Calculated properties

Formula  Symmetry  Case  Method  Remark  Result
water-induced Ge–O bond scission in aqueous GeH(SiH$_{3}$)$_{2}$-OH (a molecular model of SiGe)  -  3 additional explicit water molecules, pure water, associative mechanism  ωB97M-V/C-PCM//B3LYP-D4  this method missed its lab check; the change with temperature is unreliable  log10 of the reaction rate per bond in 1/s from the Eyring equation for pure water at 80 °C -4.3; log10 of the reaction rate per bond in 1/s from the Eyring equation for pure water at 160 °C -2.6
NiSi (nickel monosilicide)  Pnma, #62  As_Si + H_i defect complex, MnP-type structure, 96-site supercell, separation 2.15 Å, 2 shared host neighbours, H with 3 Ni and 1 Si neighbours  r²SCAN  -  V$_{rel}$(pair) − ΣV_rel(isolated defects) 0.6 Å³; largest displacement among the host lattice atoms 0.17 Å; Bader charge on As -0.13 e; minimum As-Ni distance 2.25 Å; offset Δr(As) from the lattice site 0.11 Å; Bader charge on H -0.36 e